DFT results

Crystal & Symmetry & System & Functional & Frequency below which heat is carried (50%) [cm-1] & Frequency below which heat is carried (90%) [cm-1] \\
\hline
NiCrO$_4$ & Cmcm & for T = 300 K & r2SCAN+U & 81 & 180 \\